Simulation summary

| Compound | Case | Theory | Remark | Result |
|---|---|---|---|---|
| non-crystalline Ga-Zn oxide of metal composition Ga:Zn = 1:5 | O atom (bonded to 4 Zn; 3.04 Å from the defect) at interstitial H (charge +1; as a hydroxyl; nearest metals Zn at 2.4 Å, Zn at 2.6 Å, Zn at 2.6 Å, Zn at 2.6 Å and Zn at 2.7 Å) | LAK on r2SCAN geometries | such values missed their lab check; a learned potential made the glass; the sign means little, as η is near 1 | ¹⁷O NMR quadrupolar coupling parameter C_Q -2.10 MHz |
| amorphous InGaZnO4 (cooled at 270 K/ps) | O atom (of a hydroxyl; neighbours Zn at 1.96 Å (which has 4 O), Zn at 1.99 Å (4 O), Zn at 2.16 Å (5 O); H at 0.990 Å; 0.99 Å from the defect) at an O vacancy holding two H (charge +2; as one H on metal and a hydroxyl; the missing O was bonded to 2 Ga and 1 Zn; nearest metals Ga at 1.8 Å, Zn at 1.9 Å, Ga at 2.4 Å, In at 2.8 Å and Zn at 3.6 Å) | LAK on r2SCAN geometries | such values missed their lab check; a learned potential made the glass; includes a lasting rearrangement of the glass | ¹⁷O NMR quadrupolar coupling parameter C_Q -4.79 MHz; ηQ 0.34 |
| amorphous In-Ga-Zn-O (In:Ga:Zn = 4:2:3) | O atom (bonded to 1 In, 1 Ga and 1 Zn; 2.92 Å from the defect) at interstitial H (charge +1; as a hydroxyl; nearest metals Zn at 2.3 Å, Zn at 2.4 Å, In at 2.7 Å, In at 2.8 Å and Ga at 2.9 Å) | DFT-r2SCAN | such values missed their lab check; a learned potential made the glass; the structure isn't a minimum in HSE06; includes a lasting rearrangement of the glass | ¹⁷O NMR quadrupolar coupling parameter C_Q 5.31 MHz; ηQ 0.52 |
| amorphous In-Ga-Zn-O (In:Ga:Zn = 5:1:6) | O atom (bonded to 1 In, 1 Ga and 1 Zn; 2.92 Å from the defect) at an O vacancy holding two H (charge 0; as two H on metals; the missing O was bonded to 2 In and 1 Ga; nearest metals Ga at 1.8 Å, In at 2.1 Å, Zn at 3.0 Å, In at 3.2 Å and Zn at 3.4 Å) | LAK on r2SCAN geometries | such values missed their lab check; a learned potential made the glass; includes a lasting rearrangement of the glass | ¹⁷O NMR quadrupolar coupling parameter C_Q 4.37 MHz |
| amorphous In-Ga-Zn oxide (In:Ga:Zn = 4:1:1) | O atom (neighbours Ga at 1.86 Å (which has 4 O), Ga at 1.90 Å (4 O), In at 2.19 Å (5 O); 2.61 Å from the defect) at interstitial H (charge -1; as H on metal; nearest metals Zn at 1.7 Å, Ga at 1.7 Å, Zn at 2.3 Å, Zn at 2.7 Å and Ga at 3.1 Å) | HSE06 on r2SCAN geometries | such values missed their lab check; a learned potential made the glass; usually not the lowest form at this charge | ¹⁷O NMR quadrupolar coupling parameter C_Q 6.01 MHz; ηQ 0.14 |
| non-crystalline In-Ga oxide of metal composition In:Ga = 1:5 | O atom (bonded to 1 In and 2 Ga at 1.80 to 2.22 Å), defect-free, quenched sample 1 | LAK on r2SCAN geometries | such values missed their lab check; a learned potential made the glass | ¹⁷O NMR quadrupolar coupling parameter C_Q 5.18 MHz |
| amorphous In-Ga-Zn-O (In:Ga:Zn = 1:1:4) | O atom (bonded to 2 Ga and 1 Zn; 2.77 Å from the defect) at an O vacancy holding two H (charge +2; as one H on metal and a hydroxyl; the missing O was bonded to 1 Ga and 2 Zn; nearest metals Ga at 1.8 Å, Zn at 1.9 Å, Zn at 2.9 Å, Ga at 3.3 Å and Zn at 3.4 Å) | DFT-r2SCAN | such values missed their lab check; a learned potential made the glass | ¹⁷O NMR quadrupolar coupling parameter C_Q 5.01 MHz; ηQ 0.05 |
| amorphous In-Ga-Zn-O (In:Ga:Zn = 2:2:1) | O atom (bonded to 1 In, 1 Ga and 2 Zn; 3.92 Å from the defect) at interstitial H (charge +1; as a hydroxyl; nearest metals Ga at 2.3 Å, Zn at 2.6 Å, Ga at 2.9 Å, In at 3.1 Å and Ga at 3.2 Å) | LAK on r2SCAN geometries | such values missed their lab check; a learned potential made the glass; includes a lasting rearrangement of the glass | ¹⁷O NMR quadrupolar coupling parameter C_Q 1.98 MHz |
| amorphous In-Ga-Zn-O (In:Ga:Zn = 3:1:1) | O atom (bonded to 2 In, 1 Ga and 1 Zn; 3.43 Å from the defect) at an O vacancy (charge 0; the missing O was bonded to 2 In and 1 Zn; nearest metals In at 2.0 Å, Zn at 2.1 Å, In at 2.6 Å, In at 2.7 Å and Ga at 3.4 Å) | HSE06 on r2SCAN geometries | such values missed their lab check; a learned potential made the glass; it may ionize in a larger cell | ¹⁷O NMR quadrupolar coupling parameter C_Q 2.82 MHz |
| non-crystalline In-Zn oxide of metal composition In:Zn = 5:1 | O atom (bonded to 3 In; 3.50 Å from the defect) at an O vacancy holding two H (charge +2; as one H on metal and a hydroxyl; the missing O was bonded to 3 In; nearest metals In at 2.1 Å, In at 2.1 Å, In at 2.3 Å, In at 3.4 Å and In at 3.6 Å) | HSE06 on r2SCAN geometries | such values missed their lab check; a learned potential made the glass; includes a lasting rearrangement of the glass | ¹⁷O NMR quadrupolar coupling parameter C_Q 4.89 MHz |
| Ga2O3 in the amorphous state | O atom (bonded to 4 Ga; to 3 Ga without the defect; 3.56 Å from the defect) at interstitial H (charge -1; as a hydroxyl; nearest metals Ga at 2.4 Å, Ga at 2.5 Å, Ga at 2.5 Å, Ga at 2.6 Å and Ga at 2.7 Å) | HSE06 on r2SCAN geometries | such values missed their lab check; a learned potential made the glass; metals trap two of the electrons, and in HSE06 such forms are almost never as stable as charge +1; includes a lasting rearrangement of the glass | ¹⁷O NMR quadrupolar coupling parameter C_Q 2.80 MHz |
| amorphous In-Ga-Zn-O (In:Ga:Zn = 1:1:2) | O atom (bonded to 1 In, 1 Ga and 2 Zn; 3.67 Å from the defect) at an O vacancy holding two H (charge 0; as two H on metals; the missing O was bonded to 1 In and 3 Zn; nearest metals Zn at 1.8 Å, In at 2.1 Å, Zn at 2.1 Å, Zn at 2.6 Å and Zn at 3.5 Å) | HSE06 on r2SCAN geometries | such values missed their lab check; a learned potential made the glass; the sign means little, as η is near 1 | ¹⁷O NMR quadrupolar coupling parameter C_Q -2.12 MHz |
| amorphous In-Ga-Zn-O (In:Ga:Zn = 1:3:2) | O atom (bonded to 1 In and 2 Ga at 1.90 to 2.07 Å), defect-free, quenched sample 7 | DFT-r2SCAN | such values missed their lab check; a learned potential made the glass | ¹⁷O NMR quadrupolar coupling parameter C_Q 4.84 MHz; ηQ 0.26 |
| amorphous In-Ga-Zn oxide (In:Ga:Zn = 3:1:2) | O atom (neighbours Ga at 1.89 Å (which has 4 O), Zn at 2.00 Å (3 O), In at 2.20 Å (6 O), In at 2.41 Å (6 O); 2.61 Å from the defect) at an O vacancy holding one H (charge +1; as H on metal; the missing O was bonded to 3 In and 1 Zn; nearest metals Zn at 1.7 Å, In at 2.2 Å, In at 2.5 Å, In at 2.6 Å and In at 3.4 Å) | HSE06 on r2SCAN geometries | such values missed their lab check; a learned potential made the glass; includes a lasting rearrangement of the glass | ¹⁷O NMR quadrupolar coupling parameter C_Q 3.17 MHz; ηQ 0.30 |
| amorphous In-Ga-Zn-O (In:Ga:Zn = 10:1:1) | O atom (bonded to 2 In and 1 Ga; to 3 In and 1 Ga without the defect; 3.74 Å from the defect) at interstitial H (charge -1; as H on metal; nearest metals In at 1.8 Å, In at 2.7 Å, In at 2.7 Å, In at 3.1 Å and In at 3.1 Å) | LAK on r2SCAN geometries | such values missed their lab check; a learned potential made the glass; usually not the lowest form at this charge | ¹⁷O NMR quadrupolar coupling parameter C_Q 4.10 MHz |
| amorphous In-Ga-Zn oxide (In:Ga:Zn = 5:1:3) | O atom (bonded to 3 In and 1 Zn; to 3 In without the defect; 3.86 Å from the defect) at interstitial H (charge -1; as a hydroxyl; nearest metals Zn at 2.4 Å, Zn at 2.4 Å, In at 2.7 Å, In at 2.7 Å and Ga at 2.7 Å) | LAK on r2SCAN geometries | such values missed their lab check; a learned potential made the glass; it may ionize in a larger cell; metals trap two of the electrons, and in HSE06 such forms are almost never as stable as charge +1 | ¹⁷O NMR quadrupolar coupling parameter C_Q 2.07 MHz |
| amorphous In-Zn oxide (In:Zn = 1:1) | O atom (bonded to 3 In and 1 Zn at 1.99 to 2.52 Å), defect-free, quenched sample 2 | r2SCAN with semicore states | such values missed their lab check; a learned potential made the glass | ¹⁷O NMR quadrupolar coupling parameter C_Q -2.78 MHz |
| amorphous In-Ga-Zn-O (In:Ga:Zn = 2:1:1) | O atom (bonded to 3 In and 1 Zn; 3.26 Å from the defect) at interstitial H (charge -1; as a hydroxyl; nearest metals Zn at 2.1 Å, Zn at 2.3 Å, Ga at 2.3 Å, In at 2.7 Å and In at 3.0 Å) | LAK on r2SCAN geometries | such values missed their lab check; a learned potential made the glass; it may ionize in a larger cell; metals trap two of the electrons, and in HSE06 such forms are almost never as stable as charge +1 | ¹⁷O NMR quadrupolar coupling parameter C_Q 3.50 MHz |
| amorphous In-Ga-Zn oxide (In:Ga:Zn = 1:2:1) | O atom (bonded to 2 In, 1 Ga and 1 Zn; 3.89 Å from the defect) at interstitial H (charge +1; as a hydroxyl; nearest metals Ga at 2.4 Å, In at 2.6 Å, In at 2.7 Å, In at 2.9 Å and In at 3.0 Å) | DFT-r2SCAN | such values missed their lab check; a learned potential made the glass | ¹⁷O NMR quadrupolar coupling parameter C_Q 1.30 MHz; ηQ 0.34 |
| In2O3 in the amorphous state | O atom (bonded to 4 In at 2.10 to 2.30 Å), defect-free, quenched sample 1 | HSE06 on r2SCAN geometries | such values missed their lab check; a learned potential made the glass | ¹⁷O NMR quadrupolar coupling parameter C_Q 3.46 MHz |
| amorphous In-Ga-Zn-O (In:Ga:Zn = 2:1:3) | O atom (bonded to 1 In and 3 Zn; 3.35 Å from the defect) at an O vacancy holding one H (charge -1; as H on metal; the missing O was bonded to 1 In, 2 Ga and 1 Zn; nearest metals Ga at 1.3 Å, In at 1.7 Å, Zn at 2.7 Å, Ga at 3.1 Å and Zn at 3.3 Å) | LAK on r2SCAN geometries | such values missed their lab check; a learned potential made the glass; metals trap two of the electrons, and in HSE06 such forms are almost never as stable as charge +1 | ¹⁷O NMR quadrupolar coupling parameter C_Q -3.13 MHz |
| non-crystalline In-Zn oxide of metal composition In:Zn = 1:3 | O atom (neighbours In at 2.08 Å (which has 5 O), Zn at 2.12 Å (5 O), Zn at 2.15 Å (4 O), In at 2.21 Å (5 O); 2.87 Å from the defect) at an O vacancy (charge +2; the missing O was bonded to 2 In and 2 Zn; nearest metals In at 1.6 Å, Zn at 2.8 Å, In at 2.8 Å, Zn at 3.2 Å and Zn at 3.2 Å) | HSE06 on r2SCAN geometries | such values missed their lab check; a learned potential made the glass; includes a lasting rearrangement of the glass | ¹⁷O NMR quadrupolar coupling parameter C_Q -3.41 MHz; ηQ 0.86 |
| amorphous Ga-Zn oxide (Ga:Zn = 1:1) | O atom (bonded to 1 Ga and 2 Zn; 3.90 Å from the defect) at interstitial H (charge -1; as a hydroxyl; nearest metals Ga at 2.4 Å, Zn at 2.4 Å, Zn at 2.7 Å, Zn at 3.1 Å and Zn at 3.2 Å) | HSE06 on r2SCAN geometries | such values missed their lab check; a learned potential made the glass; metals trap two of the electrons, and in HSE06 such forms are almost never as stable as charge +1; includes a lasting rearrangement of the glass | ¹⁷O NMR quadrupolar coupling parameter C_Q 4.65 MHz |
| non-crystalline In-Ga oxide of metal composition In:Ga = 1:2 | O atom (bonded to 2 In and 1 Ga; 3.59 Å from the defect) at interstitial H (charge -1; as H on metal; nearest metals In at 1.8 Å, In at 2.0 Å, Ga at 2.8 Å, In at 3.0 Å and In at 3.6 Å) | LAK on r2SCAN geometries | such values missed their lab check; a learned potential made the glass; usually not the lowest form at this charge; includes a lasting rearrangement of the glass | ¹⁷O NMR quadrupolar coupling parameter C_Q 4.56 MHz |